Computed values

monoclinic nitrogen dioxide (P2₁/c, monoclinic), at 6 GPa
functional: DD-RSH-CAM
calculated smallest direct gap: 6.441 eV

LaIrH6 (R-3m), +2.4% biaxial strain in the (11-20) plane
functional: hybrid DFT (HSE06)
calculated smallest direct gap: 3.979 eV